DFT results

1. InGa₅As₆ [P31m]: HSE06 unit-cell parameter a 7.026 Å, c 6.678 Å, density ρ 5.309 g/cc, average nearest-neighbour interatomic distance 2.473 Å, shortest As–X distance (X in the first shell) 2.442 Å, longest center-to-vertex distance in the As coordination polyhedron 2.632 Å
2. WSiGe [P3212]: HSE06 average volume per atom 14 A^3/atom
3. Sc3VP4 [P3m1]: RPA@r²SCAN (remark: doubtful: it includes the strain energy of another functional's geometry) ΔEf -1.3 eV atom⁻¹
4. ordered SrGe₀.₅Si₀.₅N₂ [I4̄]: HSE06 density ρ 5.035 g/cc, average nearest-neighbour interatomic distance 1.980 Å, unit-cell parameter a 5.518 Å, c 7.191 Å, average Sr-site bond length (4 nearest neighbors) 2.596 Å
5. LaCu₅F₈ [I4̄m2]: HSE06 ΔEf -2.0 eV atom⁻¹
6. LaAlPb [I4₁md]: LDA (remark: without LO-TO splitting) highest-frequency Γ mode without LO–TO splitting 321 cm-1
7. orthorhombic lanthanum yttrium oxide, -1.2% biaxial strain in the (001) plane: r2SCAN lowest zone-centre optic mode frequency (negative when imaginary) 55.32 cm-1, orientationally averaged electronic relative permittivity εr,∞ 4.261, directionally averaged long-wavelength refractive index 2.064
8. ScNb₃Zr₂ [P6̄2m], on the lattice of ScHf3Zr2: PBEsol+DMFT largest long-lived d-shell local moment in the paramagnetic state 0.228 μ_B, highest instantaneous on-site magnetic moment of the d electrons 1.820 μ_B, effective mass enhancement 1.121
9. Y₂C₃N₆ [C2/m], +2.4% biaxial strain in the (001) plane: HSE06 calculated bandgap energy 3.7 eV
10. ordered Mg₀.₅Cd₀.₅Se [R3m]: DD-PBE0+SOC calculated direct band gap 2.405 eV
11. SrYPt₂Ga₂ [P3̄m1]: AM05 D(E) averaged from about 0.2 eV below to about 0.2 eV above EF 0.555 states/eV per atom
12. LaAuS₂ [C2/m]: DD-PBE0 calculated direct band gap 2.729 eV